[r2SCAN+SOC] BS2 [P21/c, #14], free carriers (electrons): Seebeck coefficient at 600 K (doping 1e+18 per cm³) = -768 μV/K, Seebeck coefficient at 600 K (doping 1e+19 per cm³) = -570 μV/K, Seebeck coefficient at 600 K (doping 1e+20 per cm³) = -374 μV/K, Seebeck coefficient at 600 K (doping 1e+21 per cm³) = -190 μV/K